Computed values

With r2SCAN+rVV10//rev-vdW-DF2, we obtain for CO* → C* + O* on F-precovered Mo(110) (10.7 F atoms/nm²) (in-plane cell area 1.12 nm²) (remark: not checked against measurements; the layer rearranges into a higher form than its reference, and a lower one may exist; the layer has a lower arrangement that the search missed) a ΔE_rxn (species adsorbed separately) of -2.06 eV.
With ωB97M-V/C-PCM//B3LYP-D4, we obtain for SiGe oxide etching by acid hydrolysis with H3O⁺(aq) (cluster Ge(OH)3-OSiH3, Ge-O bond broken) (plus 2 explicit H2O, etchant conc. 1 M, proceeding associatively) (remark: this method missed its lab check; the change with temperature is unreliable; probably too high, as the hydronium must stay beside the bond) a log10 of the per-bond transition state theory rate in s⁻¹ at 80 °C in 1 M etchant of 3.7 and a log10 of the per-bond transition state theory rate in s⁻¹ at 160 °C in 1 M etchant of 3.6.
With r2SCAN + one-dimensional multiphonon theory with HSE06 coupling, we obtain for the magnesium-vacancy pair (Mg_Hf–Va_O) in ordered Hf0.5Zr0.5O2 (#7) (on the O sublattice with 2 Hf and 1 Zr neighbours, average bond length 2.11 Å, total magnetization 1 μB for q = -1 and 0 μB for q = -2, in a metastable structure at q = -2) (remark: such values missed their lab check badly, and real capture can be far faster) a direct NMP electron capture cross section, 300 K, charge state -1 of 9.6e-17 cm².
With ωB97X-D3(BJ), we obtain for the TS of the protolysis Hf(OH)3Cl(g) + H2O(g) → Hf(OH)4(g) + HCl(g) (on the singlet potential energy surface) an imaginary-mode wavenumber (magnitude) of 192 cm-1 and a total Hirshfeld charge of the reactant 1 fragment of 0.03 e.
Calculations on a parallel bilayer of CdI2-type ZnBr2 on PtSe2, strained to a common lattice, AbC AbC stacked (registry given bottom first, anions in caps, strained to a shared lattice constant a) with rev-vdW-DF2 (remark: not checked against measurements) yield a computed energy band gap of 1.35 eV.
Calculations on a titanium-for-gallium substitution (Ti_Ga) in CuAu-I ordered In0.5Ga0.5As (N↑ − N↓ equivalent to 0 μB at q = +1 and 1 μB at q = 0) with DD-r2SCAN (remark: such values missed their lab check) yield a vertical luminescence energy for conduction-band electron capture, initial defect charge +1 of 0.18 eV, an E_abs for electron photoemission to the conduction band from q = 0 (vertical) of 0.47 eV, a vertical optical emission energy, defect to valence band, charge 0 before capture of 0.19 eV and a vertical photoionisation energy for hole release from charge state +1 of 0.47 eV.
With r2SCAN+rVV10, we obtain for a rearranged form of hydroxylated tetragonal SrTiO3(001), SrO-ended, with OH that bridge two Sr and lattice OH, after replacing 0.8 OH per nm² by Cl (1.21 nm² cell) (remark: from a provisional projection) an avg. ICOHP (Sr–O back bonds, intact), before modification, surface Sr binding 1 added Cl of -0.72 eV and an avg. ICOHP (Sr–O back bonds, intact), after modification, surface Sr bound to 1 added Cl of -0.74 eV.
Calculations on the gas-phase dissociation Sc(SMe)3⁻ → Sc(SMe)2⁻ (rearranged) + SMe with ωB97M-V//ωB97X-D3(BJ) (remark: not checked against measurements; spin-contaminated) yield a fragmentation energy at 0 K of 3.97 eV.
With rev-vdW-DF2//r2SCAN+rVV10, we obtain for the etch step (*O)3Si(OH) + HF(g) + NH3(g) → (*O)3SiF + H2O(g) + NH3(g) (HF replacing OH, with NH3 as the proton's relay) on amorphous SiO2 with 1.4 free OH per nm² (at the Si that starts bonded to O at 1.62, O at 1.64, O at 1.64 and O at 1.66 Å, whose 1.62 Å bond breaks, 1.45 nm² cell) (remark: not checked against measurements; one patch of a glass that a learned potential made; one site of one small amorphous model; other bonds change too; the surface is metastable, as it has a lower form) an E_rxn (non-interacting products minus non-interacting reactants) of -0.38 eV.
With DFT-r2SCAN, we obtain for a Ga atom (bonded to 4 O; 3.50 Å from the defect) at interstitial H (charge -1; as H on metal; nearest metals Ga at 1.5 Å, Ga at 2.7 Å, Ga at 2.9 Å, In at 3.2 Å and Ga at 3.3 Å) in amorphous InGaO_x (In/Ga = 1/5) (remark: such values missed their lab check; a learned potential made the glass; usually not the lowest form at this charge; includes a lasting rearrangement of the glass) a ⁷¹Ga quadrupole coupling constant (C_Q) of 21.9 MHz and an asymmetry η_Q of the quadrupole coupling tensor of 0.41.
With DFT-r2SCAN, we obtain for lithium interstitial migration in Ni2Si (#62) (c > a > b) (remark: not checked against measurements) an E_m along [010] of 0.68 eV, a migration energy in the (100) plane of 0.92 eV, a 3D migration barrier of 1.11 eV and a highest saddle-point energy along the Li diffusion path relative to bulk Li of 3.44 eV.
With DFT-PBEsol, we obtain for C grain-boundary diffusion in the (20-21)[1-210] symmetric tilt GB of HCP Ru (remark: the same calculation in r2SCAN missed its lab check) a segregation energy referenced to the solute's lowest-energy site in bulk Ru (negative values favor segregation) of -1.34 eV.
Calculations on Na migration by the interstitial mechanism in ZrSi2 (Cmcm) (axes c < a < b) with PBEsol on r2SCAN geometries (remark: not checked against measurements) yield an E_m along [001] of 1.07 eV, a migration energy in the (010) plane of 1.15 eV, an upper-bound activation energy for migration in three dimensions of 3.52 eV and a highest saddle-point energy along the Na diffusion path relative to bulk Na of 5.56 eV.
Calculations on an isolated neutral Lu–Re atom pair (lowest-energy state found, classical scattering from the repulsive branch, Lu incident on Re at rest, as a function of laboratory energy) with scalar-relativistic r2SCAN (remark: not checked against measurements) yield a S_n(E = 194 eV) of 477 eV Å², a S_n(E = 582 eV) of 983 eV Å², a S_n(E = 1940 eV) of 2020 eV Å² and a S_n(E = 5819 eV) of 3620 eV Å².
Calculations on a shorted capacitor of polar (Pca21) ZrO2 (001) between Ti-ended TiN(111) electrodes (8 cation planes thick, rock-salt TiN strained to fit the film, abrupt single-domain model, polarization counted from cubic fluorite, with 1/2 O removed and 1/2 N added for each outermost cation at its top interface) with r2SCAN+rVV10 (remark: not checked against measurements; a band edge is near the Fermi level in r2SCAN+rVV10, so carriers may spill into the film; electrons in the film probably pin an interface's barrier; such voltages were far off in lab checks, mostly with the wrong sign) yield a built-in bias V_bi (TE minus BE electron barrier, D = 0) of 0.04 V.
Calculations on PFO adsorbed on the Pt (111) facet with r2SCAN+rVV10//rev-vdW-DF2 (remark: the same calculation in rev-vdW-DF2 missed its lab check) yield a formation energy w.r.t. H2O(g) + PH3(g) + HF(g) + H2(g) of -2.80 eV.
With r2SCAN+rVV10//rev-vdW-DF2, we obtain for the reaction Si3H8* + I* → SiH3SiH2SiH2* + HI* on Si-terminated NbSi2(10-12) precovered with 5.2 I per nm² (1.53 nm² cell) (remark: the same calculation in rev-vdW-DF2 missed its lab check on clean surfaces' barriers; an adsorbed state may be short-lived; the barrier may be too high, as the path starts above the reactants' lowest state; the surface itself rearranges) a barrier height from the separately adsorbed reactants of 2.00 eV.
Calculations on an Al atom (bonded to 2 C and Cl, and to F of the surface) of intact adsorbed AlMe2Cl on β-Si3N4(0001) carrying 6.0 F nm⁻² and 6.0 NH nm⁻² (adsorbed at a surface density of 0.67 × 10¹⁴ per cm²) with HSE06 ΔSCF on r2SCAN+rVV10 geometries (remark: its lab check passed, but had no case like this; its calibration, in a metal, may not carry over) yield an Al 2p3/2 binding energy (referenced to the vacuum level of the adsorbate-free surface, calibrated to one measured line) of 79.04 eV.
Calculations on [Ga(C8H4O4)(H2O)4]+ in water (octahedral, singlet, ligand bound by 2 carboxyl O; ligand, in any protonation state: phthalate) with B3LYP-D4/C-PCM with no outer waters yield a maximum harmonic vibrational wavenumber of 3799 cm-1.
With optB88-vdW//rev-vdW-DF2, we obtain for the reaction Rh(MeCp)(chd)* → Rh(chd)* + (MeCp)* on Rh(211) precovered with 7.9 O per nm² (1.78 nm² cell, chd: 1,3-cyclohexadiene) (remark: the same calculation in rev-vdW-DF2 missed its lab check on clean surfaces' barriers; the layer rearranges into a higher form than its reference, and a lower one may exist) an E_TS relative to the gas-phase reactant of -1.06 eV.
With DFT-HSE06, we obtain for an iron-for-aluminum substitution (Fe_Al) in ordered Ga0.75Al0.25P (#215) (ordered phase of the alloy) a nearest-neighbour Fe–P distance, charge state 0 of 2.36 Å, a displacement of Fe from the lattice site in charge state 0 of 0.00 Å, a nearest-neighbour Fe–P distance, charge state -1 of 2.36 Å and a displacement of Fe from the lattice site in charge state -1 of 0.00 Å.
Calculations on wz-ZnO with a cation-site Ca concentration of 25% ((0001) film, ε_xx = ε_yy = -2%, single SQS cell (Zn36Ca12O48)) with r2SCAN+rVV10 (remark: not checked against measurements) yield a k_t^2 of 13.6 %.
Calculations on the band of the bend of OH bonded to Si (one mode per cell) at the reacting site after the step O-Si(SiCl3)Cl2* + H2O → O-Si(SiCl3)Cl(OH)* + HCl (earlier: Si2Cl6 binds at O-H and loses Cl as HCl; SiCl3 = trichlorosilyl) on amorphous InGaZnO4 surface model (OH coverage = 6.9 nm⁻²) (in-plane cell area of 1.2 nm²) with rev-vdW-DF2 (remark: such values missed their lab check in r2SCAN+rVV10; one small patch, and a learned potential made the glass; the product may have lower forms) yield a harmonic frequency ω of 1127 cm-1.
With DFT-HSE06, we obtain for an iridium-for-magnesium substitution (Ir_Mg) in ordered Mg0.5Zn0.5Se (#115) (ordered phase of the alloy) a luminescence band width at 300 K for capture of an electron by the defect with charge +1 of 0.36 eV.